First-principles data

With optB88-vdW//r²SCAN+rVV10, we obtain for the reaction [C2H3O2]* + Hf(NO3)4 → NO3* + [C2H3O2]Hf(NO3)3* at a full inhibitor layer of acetic acid (bound by AcOH → C2H3O2* + ½ H2; 7.6 per nm²) on clean Ru(0001) surface (lateral cell area: 1.57 nm²) (remark: not checked against measurements; a product has no bond to the surface, and might desorb) a reaction energy from the separated reactants to the adsorbed products of -1.34 eV.
Calculations on the elementary step Ni(CH$_2$CHCH$_2$)$_2$* + O* → Ni(CH$_2$CHCH$_2$)(CH$_2$CHCH)* + OH* on Ni(111) with RPBE//rev-vdW-DF2 (remark: this method puts whole depositions too far uphill) yield a reaction energy for separately adsorbed reactants and products of -0.43 eV.
Calculations on *CH$_3$NH$_2$ → *CH$_3$NH + *H on Al$_3$Ti(110) (Al-terminated) with optB88-vdW//rev-vdW-DF2 (remark: not checked against measurements) yield a reaction energy for separately adsorbed reactants and products of -0.34 eV.
Calculations on the dissociation of adsorbed MoO$_2$Cl into adsorbed MoOCl and O on Mo(110) with optB88-vdW//rev-vdW-DF2 (remark: this method puts whole depositions too far uphill) yield a reaction energy for separately adsorbed reactants and products of -0.64 eV.
Calculations on *Al(CH$_3$)$_2$ClF → *Al(CH$_3$)$_2$Cl + *F on RuAl(100) (Al-terminated) with r²SCAN+rVV10//rev-vdW-DF2 (remark: this method puts whole depositions too far uphill) yield a reaction energy for separately adsorbed reactants and products of 0.26 eV.
With optB88-vdW//rev-vdW-DF2, we obtain for *Rh(CH$_2$CHCCH$_2$) → *Rh + *CH$_2$CHCCH$_2$ on Rh(111) (remark: this method puts whole depositions too far uphill) a reaction energy for separately adsorbed reactants and products of 0.22 eV.
With rev-vdW-DF2, we obtain for the reaction SiH3I* → SiH2I* + H* on Si-terminated TiSi(210) (axes b < c < a) (remark: not checked against measurements) a reaction energy for separately adsorbed reactants and products of 0.04 eV.
With RPBE//r²SCAN+rVV10, we obtain for the ligand transfer Cl* + H(Me2amd) → Me2amd* + HCl (Me2amd = N,N'-dimethylacetamidinate), which hands Me2amd to a top Cu atom (originally bonded to 4 Cl) on CuCl2(001) (1.67 nm² cell) (remark: not checked against measurements; a lower magnetic state may exist; a surface atom is also pulled from its site; its electronic state is in doubt; the product has a lower form) a reaction energy at infinite separation of both reactants and products of 1.09 eV and an E$_{des}$ of the gaseous product of -0.28 eV.